Calculated properties

α-quartz SiO2 [P3221], N on O's site next to N on O's site, charge +1, spin 1/2, about C1 symmetry, nucleus: O with 2 Si at 1.59 to 1.63 Å, 2.74 Å from the atom with the most spin | DFT-HSE06 | isotropic ¹⁷O hyperfine coupling a: -5.51 MHz | axial ¹⁷O hyperfine coupling b (A∥ = a + 2b): -2.18 MHz | quadrupole coupling eQVzz/h of ¹⁷O: -5.39 MHz | field-gradient asymmetry η: 0.15 | net spin on the atom (in its Voronoi cell): 0.011 electrons | net s spin on the atom (in its PAW sphere): 0.001 electrons
wurtzite ZnO [P63mc], Au on Zn's site, charge +2, spin 1/2, about Cs symmetry, nucleus: O with 4 Zn at 1.94 to 1.98 Å, 3.09 Å from the atom with the most spin, mean of 2 alike | PBEsol on HSE06 geometries | isotropic ¹⁷O hyperfine coupling a: -2.95 MHz | axial ¹⁷O hyperfine coupling b (A∥ = a + 2b): -5.95 MHz | quadrupole coupling eQVzz/h of ¹⁷O: -0.63 MHz | net spin on the atom (in its Voronoi cell): 0.036 electrons
monoclinic Ga2O3, oxygen self-interstitial (O_i), charge +1, spin 1/2, about C1 symmetry, nucleus: O with 3 Ga at 1.84 to 1.94 Å, 2.54 Å from the atom with the most spin | DD-PBE0 on HSE06 geometries | isotropic ¹⁷O hyperfine coupling a: -8.55 MHz | axial ¹⁷O hyperfine coupling b (A∥ = a + 2b): -4.93 MHz | quadrupole coupling eQVzz/h of ¹⁷O: 5.73 MHz | net spin on the atom (in its Voronoi cell): 0.025 electrons
monoclinic HfO2 [P21/c], Al on Hf's site next to N on O's site, charge -1, spin 1/2, on the O site with 3 Hf at a mean 2.08 Å, about C1 symmetry, nucleus: O with 4 Hf at 2.12 to 2.27 Å, 3.03 Å from the atom with the most spin | DFT-HSE06 (remark: this charge is never the stable one) | isotropic ¹⁷O hyperfine coupling a: -5.06 MHz | axial ¹⁷O hyperfine coupling b (A∥ = a + 2b): -2.12 MHz | quadrupole coupling eQVzz/h of ¹⁷O: -0.62 MHz | field-gradient asymmetry η: 0.17 | net spin on the atom (in its Voronoi cell): 0.013 electrons | net s spin on the atom (in its PAW sphere): 0.001 electrons
alpha-Al2O3, carbon–vacancy defect pair (CAl–VAl), charge +2, spin 2, about C1 symmetry, nucleus: O with 3 Al at 1.89 to 1.98 Å, with the most spin, mean of 2 alike | PBEsol on HSE06 geometries (remark: the ground state is unsure) | isotropic ¹⁷O hyperfine coupling a: -6.50 MHz | axial ¹⁷O hyperfine coupling b (A∥ = a + 2b): -22.0 MHz | quadrupole coupling eQVzz/h of ¹⁷O: -7.91 MHz | net spin on the atom (in its Voronoi cell): 0.593 electrons
rutile GeO2 [P42/mnm], fluorine–vacancy defect pair (FO–VGe), charge -2, spin 1/2, about Cs symmetry, nucleus: O with 2 Ge at 1.77 to 1.78 Å, 2.79 Å from the atom with the most spin, mean of 2 alike | r²SCAN on HSE06 geometries (remark: in a test radical the isotropic part was over 25% off the all-electron value) | isotropic ¹⁷O hyperfine coupling a: -10.4 MHz | axial ¹⁷O hyperfine coupling b (A∥ = a + 2b): -6.28 MHz
monoclinic ZrO2, titanium-on-zirconium substitution (TiZr), charge -2, spin 1, about C1 symmetry, nucleus: O with 2 Zr at 1.98 to 2.08 Å and 1 Ti at 2.15 Å, 2.15 Å from the atom with the most spin | PBEsol on HSE06 geometries | isotropic ¹⁷O hyperfine coupling a: 2.22 MHz | axial ¹⁷O hyperfine coupling b (A∥ = a + 2b): -0.47 MHz | quadrupole coupling eQVzz/h of ¹⁷O: 0.34 MHz | net spin on the atom (in its Voronoi cell): 0.016 electrons
anatase TiO2, iron-on-titanium substitution (FeTi), charge -1, spin 5/2, about D2d symmetry, nucleus: O with 2 Ti at 1.88 to 1.95 Å and 1 Fe at 1.98 Å, 1.98 Å from the atom with the most spin, mean of 4 alike | DD-PBE0 on HSE06 geometries | isotropic ¹⁷O hyperfine coupling a: -13.8 MHz | axial ¹⁷O hyperfine coupling b (A∥ = a + 2b): -2.02 MHz | quadrupole coupling eQVzz/h of ¹⁷O: -1.47 MHz | net spin on the atom (in its Voronoi cell): 0.100 electrons